Computed values

Crystal & Symmetry & System & Theory & Remark & Result \\
\hline
molybdenum & Im$\bar{3}$m & yttrium replacing molybdenum at the 71-degree mixed (1/2)⟨111⟩ dislocation, b = 1/2⟨111⟩, line direction ⟨111⟩, slip plane (110), defect spacing of 8.1 Å along the line & DFT (PBEsol) & - & distance between Y and its closest neighboring atom at the core 2.80 Å; Löwdin charge on Y at the dislocation core -0.33 e; distance of the lowest-energy site from the dislocation core centre 2.2 Å; excess Voronoi volume of its most stable site in the clean dislocation core 12.4 % \\
interstitial Y in amorphous AlN & - & charge state q = +3, lowest-energy site per supercell, averaged over supercells & DFT (r2SCAN) & this method missed its lab check; a learned potential made the glass & d$_{min}$(Y–X), X = any neighbouring atom 2.24 Å \\
interstitial Y in amorphous La$_2$O$_3$ & - & charge state q = +3, lowest-energy site per supercell, averaged over supercells & DFT (r2SCAN) & this method missed its lab check; a learned potential made the glass & d$_{min}$(Y–X), X = any neighbouring atom 2.20 Å \\